{"compound": "Sr4CaAl9", "space_group": "R-3m", "method": "r²SCAN", "Al 3p electron count per atom (filled states)": 2.5, "mean energy of the filled aluminum 3p states measured from the Fermi level [eV]": -2.38}
{"compound": "Cu2CdGeSe2S2", "space_group": "#5", "method": "r²SCAN", "Ge 4p electron count per atom (filled states)": 2.2, "Se 4p electron count per atom (filled states)": 4.8, "occupied Se 4p band center relative to the valence band maximum [eV]": -3.58, "S 3p electron count per atom (filled states)": 4.8, "occupied S 3p band center relative to the valence band maximum [eV]": -4.17}
{"compound": "Ba2NiRh3Sn4", "space_group": "#115", "method": "r²SCAN", "Sn 5s electron count per atom (filled states)": 1.5, "mean energy of the filled tin 5s states measured from the Fermi level [eV]": -7.56, "Sn 5p electron count per atom (filled states)": 2.9, "mean energy of the filled tin 5p states measured from the Fermi level [eV]": -2.77}
{"compound": "rubidium tetrachloroplatinate (Rb2PtCl4)", "space_group": "#123", "method": "r2SCAN+rVV10", "Rb 4p electron count per atom (filled states)": 6.0, "occupied Rb 4p band center relative to the valence band maximum [eV]": -9.53, "Pt 5d electron count per atom (filled states)": 8.6, "occupied Pt 5d band center relative to the valence band maximum [eV]": -1.47, "Cl 3p electron count per atom (filled states)": 5.5, "occupied Cl 3p band center relative to the valence band maximum [eV]": -2.71}
{"compound": "ilmenite-type NaNbO3", "space_group": "R-3", "method": "r²SCAN", "Nb 4d electron count per atom (filled states)": 2.5, "occupied Nb 4d band center relative to the valence band maximum [eV]": -2.98, "O 2p electron count per atom (filled states)": 4.9, "occupied O 2p band center relative to the valence band maximum [eV]": -1.57}
{"compound": "Ni2WSe4", "space_group": "#121", "method": "r2SCAN+rVV10", "Ni 3d electron count per atom (filled states)": 8.7, "mean energy of the filled nickel 3d states measured from the Fermi level [eV]": -2.04, "W 5d electron count per atom (filled states)": 5.0, "mean energy of the filled tungsten 5d states measured from the Fermi level [eV]": -3.54, "Se 4p electron count per atom (filled states)": 4.4, "mean energy of the filled selenium 4p states measured from the Fermi level [eV]": -3.75}
{"compound": "Li2Mg2RuPdSn2", "space_group": "#115", "method": "r²SCAN", "Ru 4d electron count per atom (filled states)": 7.9, "mean energy of the filled ruthenium 4d states measured from the Fermi level [eV]": -1.80, "Pd 4d electron count per atom (filled states)": 9.5, "mean energy of the filled palladium 4d states measured from the Fermi level [eV]": -3.45, "Sn 5s electron count per atom (filled states)": 1.4, "mean energy of the filled tin 5s states measured from the Fermi level [eV]": -8.08}
{"compound": "Ca2Ni4SnGe3", "space_group": "#115", "method": "r²SCAN", "Ge 4s electron count per atom (filled states)": 1.6, "mean energy of the filled germanium 4s states measured from the Fermi level [eV]": -8.97, "Ge 4p electron count per atom (filled states)": 3.3, "mean energy of the filled germanium 4p states measured from the Fermi level [eV]": -3.27}
{"compound": "Rb3Mn4F12", "space_group": "Im-3m", "method": "r2SCAN+U", "Rb 4p electron count per atom (filled states)": 6.0, "mean energy of the filled rubidium 4p states measured from the Fermi level [eV]": -9.69, "Mn 3d electron count per atom (filled states)": 5.0, "mean energy of the filled manganese 3d states measured from the Fermi level [eV]": -3.00, "F 2p electron count per atom (filled states)": 5.8, "mean energy of the filled fluorine 2p states measured from the Fermi level [eV]": -4.61}
{"compound": "CaLaTiO4", "space_group": "Aem2", "method": "r2SCAN+U", "La 5d electron count per atom (filled states)": 1.2, "occupied La 5d band center relative to the valence band maximum [eV]": -5.34, "La 4f electron count per atom (filled states)": 0.2, "occupied La 4f band center relative to the valence band maximum [eV]": -4.48, "Ti 3d electron count per atom (filled states)": 2.2, "occupied Ti 3d band center relative to the valence band maximum [eV]": -3.87}
{"compound": "Ca3Ni6Si2", "space_group": "#229", "method": "r²SCAN", "Ni 3d electron count per atom (filled states)": 9.0, "mean energy of the filled nickel 3d states measured from the Fermi level [eV]": -1.88, "Si 3p electron count per atom (filled states)": 3.4, "mean energy of the filled silicon 3p states measured from the Fermi level [eV]": -3.78}
{"compound": "C21H13NOS2", "space_group": "#2", "method": "r2SCAN+rVV10", "N 2p electron count per atom (filled states)": 3.6, "occupied N 2p band center relative to the valence band maximum [eV]": -3.80, "S 3p electron count per atom (filled states)": 3.9, "occupied S 3p band center relative to the valence band maximum [eV]": -3.24}